formula	system	functional	remark	core-level Zn 2p binding-energy shift (relative to its element's mean in the defect-free film) [eV]
amorphous oxide of Ga and Zn in the atomic ratio 1:1	Zn atom (neighbours O at 1.88, 1.89 and 1.90 Å; nearest metal Zn at 2.80 Å; 2.51 Å from the defect) at an O vacancy (charge +2; the missing O was bonded to 2 Ga and 1 Zn; nearest metals Zn at 2.5 Å, Ga at 2.9 Å, Ga at 2.9 Å, Zn at 2.9 Å and Ga at 3.1 Å)	HSE06 ΔSCF on r2SCAN geometries	not checked against measurements; a learned potential made the glass; includes a lasting rearrangement of the glass; without the cell's charged background, about 0.2 eV higher per unit of positive charge	0.96
amorphous mixed oxide of indium, gallium and zinc in the atomic proportions 2:1:3	Zn atom (neighbours O at 1.99, 2.01 and 2.07 Å; H at 1.66 Å; nearest metal Zn at 2.88 Å; 1.66 Å from the defect) at interstitial H (charge -1; as H on metal; nearest metals Zn at 1.7 Å, Zn at 1.7 Å, Zn at 2.6 Å, Zn at 2.7 Å and Zn at 3.0 Å)	LAK ΔSCF on r2SCAN geometries	not checked against measurements; a learned potential made the glass; usually not the lowest form at this charge; includes a lasting rearrangement of the glass; without the cell's charged background, about 0.2 eV higher per unit of positive charge	0.13